Simulation summary

Formula	System	Method	Average As–host bond length in the topmost atomic layer [angstrom]	Average bond length between As in the third atomic layer and its host neighbors [angstrom]	Fifth-layer mean As–host bond length [angstrom]	Mean length of the As atom's bonds to the host (in the seventh atomic layer) [Å]
bare GaP(001)(2×4) mixed-dimer surface	neutral As atom on P's site, 2.36 nm² slab cell	r2SCAN+rVV10	2.49	2.50	2.45	2.43